{"compound": "reaction TaCp2* → Ta(cyclo[CCHCHCHCH])(Cp)* + H* on Si-terminated TaSi2(10-12)", "method": "harmonic transition-state theory on RPBE//rev-vdW-DF2", "remark": "an adsorbate's ring lies on the surface, and has nearly left its metal; the surface itself rearranges", "common logarithm of the rate constant of the back reaction in s⁻¹ per site, at 300 °C and unit coverages": 1.4}
{"compound": "surface reaction SiH2I2* → SiH2I* + I* on silicon-terminated NbSi2(10-12) precovered with 7.8 CH3/nm²", "system": "1.53 nm² surface supercell", "method": "harmonic transition-state theory on optB88-vdW//rev-vdW-DF2", "remark": "the same calculation in rev-vdW-DF2 missed its lab check on clean surfaces' barriers; the surface itself rearranges; an adsorbed state may be short-lived; the saddle has no imaginary mode on a rigid slab; the layer rearranges into a higher form than its reference, and a lower one may exist; may include a further rebuilding of the surface; an earlier saddle may be higher", "common logarithm of the rate constant of the back reaction in s⁻¹ per site, at 300 °C and unit coverages": -0.7}
{"compound": "the reaction NiCp(NO)* + H* → Ni(NO)* + CpH* on Al-terminated NiAl(100)", "method": "harmonic transition-state theory on RPBE//rev-vdW-DF2", "remark": "only an estimate, as no saddle converged", "common logarithm of the rate constant of the back reaction in s⁻¹ per site, at 300 °C and unit coverages": -7.2}
{"compound": "transfer of one hydrogen atom from adsorbed Mo(NH3)(PF3) to the Mo/N-terminated β-Mo2N(001) surface to leave adsorbed Mo(NH2)(PF3)", "method": "harmonic transition-state theory on r²SCAN+rVV10//rev-vdW-DF2", "remark": "the same calculation in rev-vdW-DF2 missed its lab check on barriers", "common logarithm of the rate constant of the back reaction in s⁻¹ per site, at 300 °C and unit coverages": -4.8}
{"compound": "reaction Zr(CH3)* + H* → Zr* + CH4* on Al-terminated D023-ZrAl3(110)", "method": "harmonic transition-state theory on RPBE//rev-vdW-DF2", "remark": "the saddle is only one stage's, and another may be higher; DFT didn't follow the whole path", "common logarithm of the rate constant of the back reaction in s⁻¹ per site, at 300 °C and unit coverages": 8.2}
{"compound": "scission of surface-bound HCOOH into surface-bound HCO and OH on Mo(321) predosed with Cl to 7.2 atoms/nm²", "system": "1.11 nm² surface supercell", "method": "harmonic transition-state theory on RPBE//rev-vdW-DF2", "common logarithm of the rate constant of the back reaction in s⁻¹ per site, at 300 °C and unit coverages": -5.2}
{"compound": "SiH2Cl2* → SiHCl2* + H* on the Si-terminated tetragonal WSi2(112) surface with 4.8 CH3/nm² preadsorbed", "system": "1.24 nm² surface supercell", "method": "harmonic transition-state theory on rev-vdW-DF2", "remark": "this method missed its lab check on clean surfaces' barriers; the surface itself rearranges; the layer rearranges into a higher form than its reference, and a lower one may exist; the saddle is mainly another motion than the bond's breaking", "common logarithm of the rate constant of the back reaction in s⁻¹ per site, at 300 °C and unit coverages": 1.3}
{"compound": "HCOOH* dissociation into HCO* and OH* on Rh(211) with 2.8 preadsorbed CH2CHCH2 per nm²", "system": "1.07 nm² surface supercell", "method": "harmonic transition-state theory on r²SCAN+rVV10//rev-vdW-DF2", "remark": "the same calculation in rev-vdW-DF2 missed its lab check on clean surfaces' barriers; an adsorbed state may be short-lived; the layer rearranges into a higher form than its reference, and a lower one may exist; the slab's lower magnetic state isn't used", "common logarithm of the rate constant of the back reaction in s⁻¹ per site, at 300 °C and unit coverages": 3.5}
{"compound": "reaction SiHCl3* → SiHCl2* + Cl* on Ni-terminated δ-Ni2Si(100) (axes b < a < c) precovered with 2.9 CH2CHCH2 per nm²", "system": "1.05 nm² surface supercell", "method": "harmonic transition-state theory on RPBE//rev-vdW-DF2", "remark": "the barrier may be too high, as the path starts above the reactants' lowest state; the layer rearranges into a higher form than its reference, and a lower one may exist", "common logarithm of the rate constant of the back reaction in s⁻¹ per site, at 300 °C and unit coverages": 5.4, "log10 γ (reaction probability per gas-phase collision with the surface, no blocking by the layer, 300 °C)": -15.5}
{"compound": "HCHO* → HCO* + H* step on the (101) face of Al/Cu-terminated θ-CuAl2", "method": "harmonic transition-state theory on rev-vdW-DF2", "remark": "this method missed its lab check on barriers; the surface itself rearranges", "common logarithm of the rate constant of the back reaction in s⁻¹ per site, at 300 °C and unit coverages": 8.9}
{"compound": "reaction HCN* → CN* + H* on Ir(111) precovered with 6.8 CN per nm²", "system": "1.03 nm² surface supercell", "method": "harmonic transition-state theory on optB88-vdW//rev-vdW-DF2", "remark": "the same calculation in rev-vdW-DF2 missed its lab check on clean surfaces' barriers; the layer rearranges into a higher form than its reference, and a lower one may exist; the barrier may be too high, as the path starts above the reactants' lowest state; the search may have missed a lower arrangement of the layer", "common logarithm of the rate constant of the back reaction in s⁻¹ per site, at 300 °C and unit coverages": 8.8}
{"compound": "surface reaction SiHCl3(ads) → SiHCl2(ads) + Cl(ads) on Co/Si-terminated CoSi(100) initially covered with CO at 3.4 per nm²", "system": "1.17 nm² surface supercell", "method": "harmonic transition-state theory on rev-vdW-DF2", "remark": "this method missed its lab check on clean surfaces' barriers; only an estimate, as no saddle converged", "common logarithm of the rate constant of the back reaction in s⁻¹ per site, at 300 °C and unit coverages": 6.5, "log10 γ (reaction probability per gas-phase collision with the surface, no blocking by the layer, 300 °C)": 0.0}
{"compound": "reaction Zn(iPr-amd)(C2H5)* → Zn(iPr-amd)* + C2H5* on Co(0001)", "system": "iPr-amd: N,N'-diisopropylacetamidinate", "method": "harmonic transition-state theory on RPBE//rev-vdW-DF2", "common logarithm of the rate constant of the back reaction in s⁻¹ per site, at 300 °C and unit coverages": 7.2, "log₁₀ of the surface reaction probability per collision from the gas phase at 300 °C": -18.5}
{"compound": "Hf(NH3)Br3*-to-Hf(HBr)(NH2)Br2* step over the Hf/N-terminated HfN(100) facet", "method": "harmonic transition-state theory on optB88-vdW//rev-vdW-DF2", "remark": "the same calculation in rev-vdW-DF2 missed its lab check on barriers; a structure isn't fully relaxed; a bond is so stretched that an adsorbate may be little more than its pieces", "log10 k_r (s⁻¹) for the reverse reaction at 300 °C": 7.1}
{"compound": "bond-breaking step CH3CH2I* → CH3CHI* + hydrogen adatom on ruthenium (0001) with a preadsorbed CH3 density of 5.9 nm⁻²", "system": "1.02 nm² surface supercell", "method": "harmonic transition-state theory on r²SCAN+rVV10//rev-vdW-DF2", "remark": "the same calculation in rev-vdW-DF2 missed its lab check on clean surfaces' barriers; an adsorbed state may be short-lived; the barrier may be too high, as the path starts above the reactants' lowest state", "common logarithm of the rate constant of the back reaction in s⁻¹ per site, at 300 °C and unit coverages": 7.3}
{"compound": "cyclopentadienyl transfer from adsorbed Al(N(CH3)2)(Cp) to the Al/Ru-terminated RuAl(110) surface to leave adsorbed Al(N(CH3)2)", "method": "harmonic transition-state theory on r²SCAN+rVV10//rev-vdW-DF2", "remark": "the same calculation in rev-vdW-DF2 missed its lab check on barriers; the slab's lower magnetic state isn't used", "common logarithm of the rate constant of the back reaction in s⁻¹ per site, at 300 °C and unit coverages": 6.9}